Computed values

DFT-PBEsol run on 180° (010) wall between ferroelectric domains of Pca21 orthorhombic ZrO₂, with the tetragonal pattern reversed and the polar layers shifted by half a cell, strained across the polar axis by 0% along a and -1.5% along b (remark: not checked against measurements; the cell's two walls differ; a lower form on the path isn't counted) finished: domain-wall energy = 303.3 mJ/m², coherent domain-wall motion barrier per step, with O kept in its cation tetrahedron = 327.4 mJ/m²